Bi₂S₂ICl [Pmn2₁] was studied in PBE+D3(BJ), where its directionally averaged hole effective mass (harmonic mean) equals 0.853 m0.
Hf₂Zr₃O₁₀ [I4/mmm] ((001)-plane biaxial strain: +3.6%) was studied in GGA-PBEsol, where its directionally averaged hole effective mass (harmonic mean) equals 0.697 m0, its strain energy per atom equals 50.38 meV atom⁻¹ and its mean in-plane normal stress in the tension-positive convention equals 20.12 GPa.
Within GGA-PBE, 21R-SiC ((0001)-plane biaxial strain: +3.6%) is found to have a directionally averaged hole effective mass (harmonic mean) of 0.508 m0, a strain energy per atom of 44.94 meV atom⁻¹ and a mean in-plane normal stress in the tension-positive convention of 17.78 GPa. In experiments on unstrained SiC (α, hexagonal, P63mc), the hole mass is 1 m_e.
ScCu₃Se₃ [R3̄] (at p = 5 GPa) was studied in GGA-PBEsol, where its directionally averaged hole effective mass (harmonic mean) equals 0.273 m0.
WMoO₆ [P4cc] ((001)-plane biaxial strain: -1%) was studied in DFT-LDA (remark: doubtful), where its directionally averaged hole effective mass (harmonic mean) equals 1.335 m0.
Within GGA-PBE, Cu₂InScO₄ [P3̄1m] (+3% axial strain in the [0001] direction) is found to have a directionally averaged hole effective mass (harmonic mean) of 2.867 m0, a strain energy per atom of 9.231 meV atom⁻¹ and an axial stress under uniaxial loading (tensile positive) of 7.364 GPa.
NaBiSSe [I4₁md] ((110) in-plane biaxial strain of -1.5%, no out-of-plane cell relaxation) was studied in GGA-PBE, where its directionally averaged hole effective mass (harmonic mean) equals 0.133 m0, its strain energy per atom equals 3.571 meV atom⁻¹ and its mean in-plane normal stress in the tension-positive convention equals -1.409 GPa.
Si₂CN₄ [Aea2] was studied in GGA-PBEsol (remark: doubtful), where its directionally averaged hole effective mass (harmonic mean) equals 1.918 m0.